We ran AM05 on Al3Ga3As2P4 (Cm, monoclinic) (remark: doubtful: it includes the strain energy of another functional's geometry) and found that its energy of mixing from GaAlAs2 and GaAlP2 in the P1 structure is 6.761 meV/atom.